AuNbS$_2$ [P6$_3$/mmc] | DFT-r2SCAN | electrons per atom (filled shells, Au 5d): 9.6 | band centre from the Fermi level (filled shells, Au 5d): -4.06 eV | electrons per atom (filled shells, Nb 4d): 4.2 | band centre from the Fermi level (filled shells, Nb 4d): -3.26 eV | electrons per atom (filled shells, S 3p): 4.5 | band centre from the Fermi level (filled shells, S 3p): -4.55 eV